Computed values

| compound | space group | case | functional | remark | substitutional energy [eV] |
|---|---|---|---|---|---|
| tetragonal Zr2GaSb3 | P-4m2 | lead substituting for gallium, 1 in 4 | DFT (PBEsol) | - | 1.14 |
| scheelite-type BaMoO4 | I41/a | Sn substituting for Mo, 1 in 8 | AM05 | doubtful: it includes the strain energy of another functional's geometry | 7.79 |
| orthorhombic indium monoselenide | Pmmn | cadmium substituting for indium (6-fold site), 1 in 12 | DFT (LDA) | - | 0.25 |
| wurtzstannite CZTS | - | silver substituting for zinc, 1 in 4 | MACE-MPA-0 (machine-learned potential) | - | 1.32 |
| tetragonal Fe5Co | P4/mmm | nickel substituting for cobalt, 1 in 4 | DFT (PBEsol) | - | 0.33 |
| monoclinic Ag2SnSSe2 | Cm | mercury substituting for silver, 1 in 12 | DFT (LDA) | doubtful: it includes the strain energy of another functional's geometry | 0.08 |
| triclinic CuGaCl2I2 | P1 | bromine substituting for chlorine (site 1 of 2), 1 in 12 | hybrid DFT (HSE06) | - | 0.28 |
| hexagonal MgZnGa | P-6m2 | lithium substituting for zinc, 1 in 12 | hybrid DFT (HSE06) | doubtful: the cell's symmetry or starting geometry may have kept it from a lower structure | -0.25 |
| 2H-MoTe2 | P63/mmc | La substituting for Mo, 1 in 8 | vdW-DF-cx | doubtful: it includes the strain energy of another functional's geometry | 0.28 |
| wurtzite-stannite copper zinc silicon sulfide | - | gallium substituting for silicon, 1 in 4 | r2SCAN+D3(BJ)-ATM | - | 0.19 |
| monoclinic Cd4HgO5 | C2/m | nitrogen substituting for oxygen (next to 6 Cd), 1 in 15 | hybrid DFT (HSE06) | doubtful: it includes the strain energy of another functional's geometry | 5.27 |
| triclinic Mg2Pb5Se7 | P-1 | gold substituting for magnesium, 1 in 4 | optB86b-vdW | doubtful: it includes the strain energy of another functional's geometry | 3.17 |
| orthorhombic tungsten trioxide | P212121 | fluorine substituting for oxygen (site 3 of 3), 1 in 24 | DFT (r2SCAN) | doubtful | -0.97 |
| orthorhombic Ba4SeTe3 | Pmmm | arsenic substituting for tellurium (site 2 of 2), 1 in 12 | hybrid DFT (HSE06) | - | 2.52 |
| β-zinc oxalate | - | mercury substituting for zinc, 1 in 6 | DFT (LDA) | doubtful: it includes the strain energy of another functional's geometry | 2.88 |
| BaZn3P3 | Pm-3n | Cd substituting for Zn, 1 in 12 | DFT (PBEsol) | - | 0.58 |
| monoclinic SrCa4O5 | C2/m | sulfur substituting for oxygen (next to 4 Ca and 2 Sr), 1 in 15 | DFT (r2SCAN) | - | 3.01 |
| BeCdSe2 | I-42d | Mg substituting for Be, 1 in 8 | MACE-MPA-0 (machine-learned potential) | - | -0.86 |
| Ag2SnBiTe4 | P2/m | Si substituting for Bi, 1 in 4 | DFT (r2SCAN) | - | 1.15 |
| skippenite (Bi2Se2Te) | R-3m | Br substituting for Se, 1 in 14 | DFT (LDA) | doubtful | -0.51 |
| Nb5Si3 | P63/mcm | W substituting for Si, 1 in 12 | DFT (PBEsol) | - | 3.06 |
| triclinic RbSnSe2S | P-1 | chlorine substituting for selenium (5-fold site), 1 in 12 | MS1 | doubtful: it includes the strain energy of another functional's geometry | 0.07 |
| D03 Fe3Ga | - | nickel substituting for iron (next to 8 Fe), 1 in 24 | BEEF-vdW | doubtful: it includes the strain energy of another functional's geometry | 0.28 |
| 2H-tungsten ditelluride | - | platinum substituting for tungsten, 1 in 8 | hybrid DFT (HSE06) | doubtful: it includes the strain energy of another functional's geometry | 1.23 |
| Sr3Pd4Bi2Sb2 | P-3m1 | In substituting for Bi, 1 in 8 | DFT (PBEsol) | - | -0.19 |
| NiSi2 | Fm-3m | In substituting for Ni, 1 in 16 | DFT (LDA) | doubtful: it includes the strain energy of another functional's geometry | 4.93 |
| tetragonal Rb2N3I | P4/mbm | arsenic substituting for nitrogen (5-fold site), 1 in 12 | WC | doubtful: it includes the strain energy of another functional's geometry | 1.76 |
| monoclinic Zr4BN2 | P21/m | arsenic substituting for nitrogen, 1 in 8 | DFT (r2SCAN) | - | 3.32 |
| hexagonal tricobalt nitride | P6322 | arsenic substituting for nitrogen, 1 in 6 | hybrid DFT (HSE06) | doubtful: it includes the strain energy of another functional's geometry | -1.12 |
| 6R-tantalum diselenide | - | gold substituting for tantalum (site 1 of 2), 1 in 8 | rVV10 | - | 2.90 |
| trigonal BaSbAs | P3m1 | aluminum substituting for arsenic, 1 in 9 | hybrid DFT (HSE06) | doubtful: it includes the strain energy of another functional's geometry | 0.39 |
| RbICl | P-1 | Na substituting for Rb, 1 in 10 | DFT (PBEsol) | - | 0.60 |